Simulation summary

Compound; Symmetry; Functional; Mass density [g/cm3]; Crystal binding energy relative to isolated atoms [eV per atom]; DOS at the Fermi level [per eV per atom]
Hf3Rh4Sn4; P-43m; DFT (r2SCAN); 9.63; 5.42; 0.763